| Formula | Space group | System | Functional | Remark | Result |
|---|---|---|---|---|---|
| Ru2RhCoAl4 | R3m | Cu substituting for Ru (8-fold site), 1 in 8 | hybrid DFT (HSE06) | doubtful | cell spin magnetic moment 1.998 μB |
| In2Ge2O7 | Fd-3m, #227 | Hg at the In position (Hg(In)), 1 in 8 | DFT (r2SCAN) | - | cell spin magnetic moment 1 μB; max. atomic spin moment m_s 0.122 μB |